DFT results

[vdW-DF-C09] Fe₂Co₂PtNi₃ in No. 25, neutral interstitial O, 32-atom supercell, elemental reference states (remark: doubtful: it includes the strain energy of another functional's geometry): E_form = -1.0 eV
[r2SCAN+rVV10] Tl2Cu2SnSe4 in Fmm2, neutral Sn-on-Se antisite (site 1 of 2), 36-atom cell, from the pure elements (remark: doubtful: it includes the strain energy of another functional's geometry): E_form = 1.9 eV
[PET-OMAD-S (machine-learned potential)] TiNbW₂N₄ in No. 38, neutral N interstitial, 24-atom supercell, elemental reference states: E_form = 3.4 eV
[PBEsol+D3(BJ)] In₃As₂Sb in No. 164, neutral In-on-As antisite, 24-atom supercell, elemental reference states (remark: doubtful: it includes the strain energy of another functional's geometry): E_form = 0.5 eV
[hybrid DFT (HSE06)] Pt₄GaSi in No. 123, neutral Si monovacancy, 24-atom supercell, elemental reference states (remark: doubtful: it includes the strain energy of another functional's geometry): E_form = 4.0 eV
[DFT (r2SCAN)] TiMo₃Ga₂C₂ in No. 156, neutral Ga-on-Mo antisite (site 3 of 3), 32-atom supercell, elemental reference states: E_form = 2.4 eV
[hybrid DFT (HSE06)] D019 Mg₃Y, neutral Mg interstitial, supercell of 24 atoms, under yttrium-rich conditions (remark: doubtful: it includes the strain energy of another functional's geometry): E_form = 1.6 eV
[GAM] CdSnO₂ in No. 1, neutral Sn monovacancy (site 1 of 3), 24-atom supercell, elemental reference states (remark: doubtful: it includes the strain energy of another functional's geometry): E_form = 5.0 eV
[hybrid DFT (HSE06)] Y3Ir2Ga9 in C2/m, neutral Y-on-Ir antisite, 28-atom cell, from the pure elements (remark: doubtful: it includes the strain energy of another functional's geometry): E_form = 2.7 eV
[hybrid DFT (HSE06)] Au₃InSbBi in No. 11, neutral Bi monovacancy, 24-atom supercell, elemental reference states (remark: doubtful: it includes the strain energy of another functional's geometry): E_form = 0.1 eV
[DFT (r2SCAN)] Ra₂ScPtO₆ in No. 225, neutral O interstitial, 40-atom supercell, elemental reference states: E_form = 4.1 eV
[PBEsol+D3(BJ)] NaSrLaF₆ in No. 143, neutral F monovacancy (next to 8 F, 2 La, 1 Na and 1 Sr), 27-atom supercell, elemental reference states (remark: doubtful: it includes the strain energy of another functional's geometry): E_form = 6.9 eV
[PET-MAD-S 1.6 (machine-learned potential)] MgLaSn in No. 194, neutral La monovacancy (site 1 of 2), 36-atom supercell, elemental reference states: E_form = 3.0 eV
[DFT (r2SCAN)] V₃WMo₄ in No. 123, neutral W monovacancy, 32-atom supercell, elemental reference states: E_form = 3.9 eV
[PET-OMAD-S (machine-learned potential)] Zr₂TaNbTe₈ in No. 164, neutral Te monovacancy (site 3 of 4), 36-atom supercell, elemental reference states (remark: doubtful: it includes the strain energy of another functional's geometry): E_form = 2.3 eV
[HSE06+D3(BJ)] In₄Ga₄Se₇Te in No. 6, neutral Ga-on-In antisite (site 1 of 4), 32-atom supercell, elemental reference states (remark: doubtful: it includes the strain energy of another functional's geometry): E_form = -0.1 eV